HSE06 gives orthorhombic LiSbSe2 in Fdd2, No. 43 a magnetic moment per atom of 0.0 μB per atom.
r²SCAN, from the Fermi surface gives orthorhombic YPd2Si in Pnma, No. 62 an average unscreened plasma frequency of 2.43 eV.
r2SCAN gives tetragonal Ti2Tc3CoGe2 in P-4m2, No. 115 a ρ_calc of 8.96 g/cm3, a signed distance to the hull of all other phases (positive above) of 107 meV/atom, a cohesive energy of the solid of 5.49 eV per atom and a DOS at E_F of 0.67 per eV per atom.
r2SCAN gives LiNdTi2O6 in Pmc21 a wavenumber of the strongest IR band of 263 cm⁻¹, an integrated molar absorption coefficient of the strongest IR line of 2010 km/mol per formula unit, a volume-normalized sum of all IR mode intensities of 138.77 km/mol per Å³, a relative contribution of the strongest band to the total infrared intensity of 13 % and a frequency of the highest optical mode at q = 0 neglecting LO–TO splitting of 816 cm⁻¹.